When K₂CrF₅ (C2/m, no. 12) is calculated with DFT-r2SCAN, the magnetic moment per atom is 0.00 μ_B/atom.
We ran DFT-PBEsol on PbPdCo₂O₄ (P2/m, no. 10) (ε_[010] = -0.75%, uniaxial) and found that its atomic volume is 11.2 Å³/atom.
We ran DFT-PBEsol on ordered Zr₀.₁₂₅Ti₀.₈₇₅N (P2/m, no. 10) (ε_[001] = +3.6%, uniaxial) and found that its atomic volume is 9.8 Å³/atom.
We ran DFT-PBEsol on IrCo (R-3m) (-0.8% biaxial strain in the (0001) plane) and found that its atomic volume is 12.3 Å³/atom.
We ran optB88-vdW on NbMo₂ (I4/mmm, no. 139) (remark: without LO-TO splitting) and found that its highest optical phonon frequency at Γ is 254 1/cm.
When ZnCr2O4 (Fd-3m) (-2.4% biaxial strain in the (001) plane) is calculated with DFT-PBEsol (remark: not the ground state), the density ρ is 5.542 g/cm3, the mean nearest-neighbour (NN) spacing is 1.955 Å, the minimum first-shell coordination distance d_min of Zn is 1.953 Å, the d_max from Zn to its first coordination shell is 1.953 Å and the strain along the (001) plane normal is 2.663 %. When unstrained ZnCr2O4 (cubic, Fd-3m) is measured, the density is 5.3 g/cm³ (288 K).
We ran PBE+D3(BJ) on WSeS (P3̄m1, no. 164) (ε_[11̄00] = +2.4%, uniaxial) and found that its lattice parameter along the a axis is 3.269 Å, its lattice constant c is 24.85 Å, its density ρ is 8.637 g/cm3, its mean nearest-neighbour (NN) spacing is 2.473 Å, its minimum first-shell coordination distance d_min of S is 2.421 Å and its d_max from S to its first coordination shell is 2.442 Å.
We ran DFT-r2SCAN on Nb5MoC3N3 (P3m1) (-0.75% biaxial strain in the (0001) plane) and found that its lattice parameter along the a axis is 2.990 Å, its lattice constant c is 16.57 Å, its density ρ is 8.264 g/cm3, its mean nearest-neighbour (NN) spacing is 2.179 Å, its minimum first-shell coordination distance d_min of Nb is 2.156 Å and its d_max from Nb to its first coordination shell is 2.307 Å.
We ran HSE06@PBE on In₆AlGaS₈ (Amm2, no. 38) (-2.4% equibiaxial strain in (010)) and found that its calculated energy gap is 1.10 eV.
When HfZrCrN₃ (P3m1, no. 156) is calculated with PET-OMat-S (machine-learned potential), the formation enthalpy is -1.35 eV/atom.
We ran DFT-PBEsol on RuIrGeSi (P4mm, no. 99) (-0.5% equibiaxial strain in (001)) and found that its DOS within ~0.2 eV of EF is 0.438 states/eV per atom, its average band velocity magnitude at EF is 5.375 10⁵ m/s, its strain energy Es is 0.556 meV/atom and its average in-plane stress (tensile positive) is -1.672 GPa.
We ran DFT (LDA) on ScI₃ (P3̄1m, no. 162) and found that its incompressibility is 15 GPa.
We ran MACE-MPA-0 (machine-learned potential) on ordered Mg₀.₈Zn₀.₂Se (C2/m, no. 12) (remark: without LO-TO splitting) and found that its highest optical phonon frequency at Γ is 255 1/cm.
When DyFe₂Al (P3̄m1, no. 164) is calculated with DFT-PBE, the atomic volume is 16.4 Å³/atom.
When TiSiO₄ (Cmmm, no. 65) is calculated with DFT (LDA), the harmonic average of the effective mass of holes over crystal directions is 1.754 m_e, the GH is 154.1 GPa, the polycrystalline Young's modulus (Hill) is 390.1 GPa, the Poisson's ratio (Hill) is 0.266 and the longitudinal wave velocity of the polycrystalline aggregate is 10.56 km s⁻¹.
When LiNbO3-type MgSiO₃ (-1.2% equibiaxial strain in (0001)) is calculated with DFT-PBE, the lattice parameter along the a axis is 4.819 Å, the lattice constant c is 12.65 Å, the density ρ is 3.931 g/cm3, the mean nearest-neighbour (NN) spacing is 1.808 Å, the minimum first-shell coordination distance d_min of O is 1.762 Å and the d_max from O to its first coordination shell is 2.120 Å. Measurements on unstrained MgSiO3 (enstatite, Pbca) find a density of 3190 kg/m³.
When WSTe (Pm, no. 6) (+2% biaxial strain parallel to (001), zero out-of-plane strain) is calculated with rev-vdW-DF2, the mean nearest-neighbour (NN) spacing is 2.535 Å, the minimum first-shell coordination distance d_min of Te is 2.719 Å and the d_max from Te to its first coordination shell is 2.753 Å.
We ran DFT-PBEsol on WMoC (P3m1, no. 156) and found that its lattice parameter along the a axis is 3.031 Å, its lattice constant c is 4.634 Å, its density ρ is 13.15 g/cm3, its mean nearest-neighbour (NN) spacing is 2.104 Å, its minimum first-shell coordination distance d_min of Mo is 2.102 Å and its d_max from Mo to its first coordination shell is 2.102 Å.
When TiTaNbMo₃ (Cmm2, no. 35) is calculated with DFT (LDA), the DOS within ~0.2 eV of EF is 0.894 states/eV per atom.
We ran MACE-MPA-0 (machine-learned potential) on Li₆CdCl₈ (Fm3̄m, no. 225) (remark: without LO-TO splitting) and found that its highest optical phonon frequency at Γ is 379 1/cm.
We ran SevenNet-0+D3(BJ) (machine-learned potential) on BaSrZr₂O₆ (Fm3̄m, no. 225) and found that its atomic volume is 14.9 Å³/atom.
We ran PET-MAD-S 1.6 (machine-learned potential) on LiSn₂As₂ (R3̄m, no. 166) and found that its GH is 18.80 GPa, its polycrystalline Young's modulus (Hill) is 48.52 GPa, its elastic constant C11 is 91.37 GPa, its elastic constant C12 is 29.26 GPa, its elastic constant C13 is 17.11 GPa and its elastic constant C33 is 53.74 GPa.
We ran SevenNet-0 (machine-learned potential) on In₂GaBAs₄ (Pm, no. 6) and found that its formation enthalpy is -0.03 eV/atom.
When AlNbO₄ (I4₁/a, no. 88) is calculated with DFT-PBE, the Debye characteristic temperature from elastic data is 522.5 K and the harmonic average of the effective mass of holes over crystal directions is 1.046 m_e.